Computed values

Ag at the Σ9 (114)[1-10] symmetric tilt grain boundary in bcc Mo, 1.19 solute atoms per nm² / DFT-PBEsol (remark: the same calculation in r2SCAN missed its lab check) / energy change on moving the solute from its most stable bulk Mo site to the most stable segregation site (negative if bound) -1.25 eV